Computed values

| compound | symmetry | system | method | result |
|---|---|---|---|---|
| CrTaN<sub>2</sub> (chromium tantalum nitride) | P6<sub>3</sub>/mmc | (10-10) face | PBEsol | work function 4.73 eV |
| TlMnBr<sub>3</sub> (thallium manganese bromide) | Cmcm | - | r2SCAN+U+rVV10 | bulk modulus 31 GPa |
| tetragonal LaC2 | I4/mmm | - | r2SCAN | mean linear thermal expansion at 300 K in the full quasi-harmonic approximation by r2SCAN 10.2 10⁻⁶/K; share of the positive part of the expansion at 300 K that modes with a negative Grüneisen parameter cancel, by r2SCAN 1 %; thermal pressure coefficient from 300 to 1000 K by r2SCAN 2.90 MPa/K |
| InGaSe<sub>2</sub> (indium gallium selenide) | R3m | - | HSE06+D3 | theoretical least direct gap 1.25 eV; density 5.50 g/cm³; energy above competing phases 30 meV/atom |